With PBE0-D3(BJ), we obtain for gaseous Ti(NH2)4 a Ti-N internuclear separation (center-ligand) of 1.893 angstrom, an IAO charge on the central Ti of 1.43 e and a q(Ti) of the central atom from Bader analysis of 2.20 e.

Calculations on adsorbed CH3C(CH)CH3 on Al-terminated Al3Ti(110) with rev-vdW-DF2 yield a q_ads (Bader) of -1.24 e, a work function change upon adsorption at one adsorbate per 1.4 nm² of -0.44 eV and a wavenumber of the stiffest harmonic adsorbate mode of 3000 1/cm.

With ωB97M-V//ωB97X-D3(BJ), we obtain for the gas-phase dissociation Ru(chd)(CO)3⁺ → Ru(CO)3 + chd⁺ (chd: 1,3-cyclohexadiene) (remark: not checked against measurements) an energy of dissociation at 0 K of 3.35 eV.

With a collision-limit estimate on r2SCAN-D4//PBE0-D3(BJ), we obtain for the gas-phase reaction As(iPr)Cl2 → AsCl2 + iPr (remark: not checked against measurements) an upper-bound log10 k(p→∞) at 200 °C, with k in s⁻¹ of -4.4, an upper-bound log10 k(p→∞) at 300 °C, with k in s⁻¹ of -0.2 and an upper-bound log10 k(p→∞) at 400 °C, with k in s⁻¹ of 2.7.

Calculations on interstitial H next to interstitial H in zinc-blende AlAs (F-43m) (in its lowest form at each charge) with DD-r2SCAN (remark: not checked against measurements) yield an Ω_rel at q = 0 of 4.9 Å^3, a min. slope of formation energy vs. (001) biaxial tensile strain across orientational variants of the defect, charge 0 of -38 meV/%, a maximum dE_f/dε over defect orientations for biaxial tensile strain in the (001) plane, charge state 0 of -19 meV/%, a lowest slope of formation energy vs. tensile strain among defect orientations, uniaxial stress along [110], charge 0 of -18 meV/% and a dE_f/dε for uniaxial stress ∥ [110] (ε > 0 in tension, q = 0, max. over orientations) of -9 meV/%.

With optB88-vdW//rev-vdW-DF2, we obtain for the reaction HCl* + O* → OH* + Cl* on Si-terminated hexagonal MoSi2(10-11) (remark: the same calculation in rev-vdW-DF2 missed its lab check) an E_a relative to separately adsorbed reactants of 0.29 eV.

With ωB97X-D3(BJ), we obtain for gaseous WO2(OMe)⁻ (singlet, anion of: methoxodioxotungsten) a shortest centre–ligand W–O bond distance of 1.736 angstrom, a center-to-ligand d_max(W–O) of 1.917 angstrom, a θ_min(O–W–O) of 116 degrees and a widest O–W–O angle of 122 degrees.

Calculations on Y-doped tetragonal (P42/nmc) HfO2 with Y on 18.8% of cation sites and compensating vacancies on 4.69% of O sites (relaxed lattice parameters and positions (zero stress), one Hf26Y6O61 SQS, no configurational averaging) with HSE (remark: not checked against measurements; the tetragonal cell is distorted, and is tetragonal only on average; nearer to cubic than to tetragonal) yield a shortest edge length of the pseudo-cubic unit cell of 5.118 angstrom, an intermediate pseudocubic lattice parameter of 5.126 angstrom and a largest pseudocubic lattice parameter of 5.149 angstrom.

Calculations on v_N in c-boron nitride (charge 0, spin 1/2, about D2d symmetry, nucleus: B with 4 N at 1.56 Å, 2.52 Å from the atom with the most spin, mean of 8 alike) with r2SCAN on HSE06 geometries yield a boron-11 quadrupole coupling constant (QCC) of 0.06 MHz and a net spin within the atom's Voronoi cell of 0.008 electrons.

Calculations on an O atom (bonded to 2 In and 1 Ga; to 3 In and 1 Ga without the defect; 3.62 Å from the defect) at interstitial H (charge +1; as a hydroxyl; nearest metals Ga at 2.4 Å, In at 2.7 Å, In at 2.8 Å, Ga at 3.1 Å and Ga at 3.3 Å) in a-In-Ga-O (cation ratio In:Ga = 1:1) with LAK on r2SCAN geometries (remark: such values missed their lab check; a learned potential made the glass) yield a nuclear quadrupole coupling constant C_Q of ¹⁷O of 4.57 MHz.

Calculations on the gas-phase dissociative ionization e⁻ + CF3CHO → CF2CHO + F⁺ + 2 e⁻ (parent molecule: trifluoroacetaldehyde) with B2GP-PLYP-D3(BJ)//ωB97X-D3(BJ) (remark: this method's mean absolute error is over its lab check's limit) yield a thermochemical threshold E_th(0 K) of 22.18 eV.

With DD-PBE0, we obtain for H interstitial in an amorphous Ga-Zn mixed oxide (Ga:Zn = 2:1 by moles of metal) (mean of the values at the individual sites) (remark: a learned potential made the glass; leaves out levels buried in the valence band, so may be too shallow) an occupied KS level of H measured from the conduction-band minimum, q = -1 of -3.99 eV.

With CCSD(T)//ωB97X-D3(BJ), we obtain for the electron-induced cleavage of a free C2HF molecule into neutral CF, the CH⁺ fragment ion and 2 outgoing electrons (parent molecule: fluoroacetylene) a thermochemical threshold E_th(0 K) of 18.02 eV.

Calculations on P_In in InN (indium nitride) (net charge +2 per defect, number density 1 x 10^20/cm^3, scattering by free charge carriers excluded) with PBEsol (partly with r2SCAN force constants) + T-matrix and Boltzmann transport (remark: the same calculation in r2SCAN missed its lab check on dopants that give free carriers; the defect's scattering is probably a little low; the host's gap nearly or wholly closes in this functional) yield an in-plane (⊥ c) lattice thermal conductivity at room temperature of 52.8 W/(m K) and a κ_ph(300 K) along c of 55.9 W/(m K).

Calculations on an O atom (bonded to 4 In at 2.15 to 2.39 Å) in amorphous In-Ga-Zn oxide (In:Ga:Zn = 5:1:3) (defect-free, quenched sample 4) with LAK on r2SCAN geometries (remark: such values missed their lab check; a learned potential made the glass; the sign means little, as η is near 1) yield a nuclear quadrupole coupling constant C_Q of ¹⁷O of -2.35 MHz.

Calculations on Cl on Se's site in free-standing monolayer GaSe with r2SCAN+rVV10 yield a lowest-energy charge state for a mid-gap Fermi level of 1 e.